r2SCAN meta-GGA predicts that Cr4GaAlC2 (P-6m2) has a Cr 3d PDOS at EF (states/eV/Cr atom) of 0.82, a Ga 4s PDOS at EF (states/eV/Ga atom) of 0.018, a Ga 4p PDOS at EF (states/eV/Ga atom) of 0.075, an Al 3p PDOS at EF (states/eV/Al atom) of 0.070 and a C 2p PDOS at EF (states/eV/C atom) of 0.090.

r2SCAN meta-GGA gives monoclinic Co₃Sc₂Ge₅ (C2/c) a Sc 3d PDOS at EF (states/eV/Sc atom) of 0.45, a Co 3d PDOS at EF (states/eV/Co atom) of 0.54, a Ge 4s PDOS at EF (states/eV/Ge atom) of 0.017 and a Ge 4p PDOS at EF (states/eV/Ge atom) of 0.15.

r²SCAN+rVV10 gives orthorhombic Te₃Se (Cmmm) a Te 5s PDOS at EF (states/eV/Te atom) of 0.035, a Te 5p PDOS at EF (states/eV/Te atom) of 0.51 and a Se 4p PDOS at EF (states/eV/Se atom) of 0.58.

r2SCAN meta-GGA predicts that orthorhombic Co₂MgLa₆ (Immm) has a La 5d PDOS at EF (states/eV/La atom) of 1.11, a La 4f PDOS at EF (states/eV/La atom) of 0.11 and a Co 3d PDOS at EF (states/eV/Co atom) of 0.65.